{"formula": "Sr2MgGa2", "sg": "C2/m", "xc": "DFT (r2SCAN)", "D(E_F) [per eV per atom]": 0.73}
{"formula": "SrPdAl3", "sg": "I4mm", "xc": "DFT (r2SCAN)", "D(E_F) [per eV per atom]": 0.40}